compound	space group	method	remark	highest optical phonon frequency at Γ [cm-1]
Cs₂LiCoF₆	P-3m1, #164	PBEsol	without LO-TO splitting	552
Mg₂ZrSnO₆	R3, #146	PBEsol	without LO-TO splitting	705
Au7Ni2	P-31m	SevenNet-l3i5 (machine-learned potential)	without LO-TO splitting	133
CsPdO₆Cl	P312, #149	SevenNet-l3i5 (machine-learned potential)	without LO-TO splitting	620